[AM05] monoclinic TiSn₂S₆ (space group C2/m, #12), sheet, 2-layer slab: VBM depth below vacuum = 6.28 eV
[hybrid DFT (HSE06)] VCrBr3Cl3, sheet (remark: doubtful): VBM depth below vacuum = 7.55 eV
[DFT (PBE)] baddeleyite-type TaNO, (001) surface, 7.7-Å-thick slab: VBM depth below vacuum = 6.87 eV
[hybrid DFT (HSE06)] rocksalt KF, (001) surface, 16.0-Å-thick slab: VBM depth below vacuum = 7.55 eV [observed: KF (Fm-3m): ionisation energy = 10.44 eV (photoelectric threshold)]
[DFT (PBEsol)] A-type Y₂O₃ (space group P3̄m1, #164), (0001) surface, 17.3-Å-thick slab: VBM depth below vacuum = 6.36 eV
[DFT (PBE)] rhombohedral AuInTe₂ (space group R3m, #160), (112̄0) surface, 6.9-Å-thick slab: VBM depth below vacuum = 4.77 eV
[DFT (r2SCAN)] rutile GeO2 (space group P42/mnm), (100) surface, 6.6 Å film: VBM depth below vacuum = 8.89 eV
[DFT (PBEsol)] monoclinic Hf₂N₂O (space group C2/m, #12), (100) surface, 11.1-Å-thick slab: VBM depth below vacuum = 4.80 eV
[rev-vdW-DF2] WMoTe4 (space group Pmma), sheet, 3 layers: VBM depth below vacuum = 4.95 eV
[DFT (PBEsol)] trigonal PbCa₂F₆ (space group P3̄m1, #164), (101̄0) surface, 10.3-Å-thick slab: VBM depth below vacuum = 6.69 eV
[DFT-LDA] trigonal Zn₃SSe₂ (space group P3m1, #156), (112̄0) surface, 6.0-Å-thick slab: VBM depth below vacuum = 6.12 eV
[HSEsol] B2 CsH, (110) surface, 8.2-Å-thick slab: VBM depth below vacuum = 3.45 eV